Cl on a Ni site at the Σ7 (321)[1̄11] symmetric tilt grain boundary of CsCl-structured NiAl, replacing nickel 0.4 Å from the grain-boundary plane, one solute atom for every 0.92 nm² | DFT-r2SCAN (remark: not checked against measurements; the solute relaxes over 1 Å off that site) | solute segregation energy, referenced to a substitutional site in bulk NiAl (negative values favour segregation) -1.58 eV